Simulation summary

Calculations on SrTi4Zn (space group P-3m1) with r²SCAN+rVV10 yield a bulk modulus of 41 GPa.
With r²SCAN+U, we obtain for La12CuNi5O24 (space group P-1) a bulk modulus of 137 GPa.